Calculated properties

TiZrSSe3 (space group P3m1, #156); r2SCAN+D3(BJ); formation energy: -1.31 eV atom⁻¹
Hf2PtS2Se4 (space group P3m1, #156); HSE (remark: doubtful: it includes the strain energy of another functional's geometry); formation energy: -1.18 eV atom⁻¹